Computed values

aqueous Si–N hydrolysis of the Si(NH₂)₂(OH)-NHSiH₃ cluster model of SiN_x with water as the attacking species, neat H₂O, associative path, 6 added explicit H₂O by r2SCAN-D4/SMD//B3LYP-D4 (remark: this method missed its lab check) → Gibbs energy of the fifth intermediate relative to the separated reactants (adduct, 25 °C) -0.2 kJ/mol, Gibbs energy of the product complex relative to the separated reactants (25 °C) -61.3 kJ/mol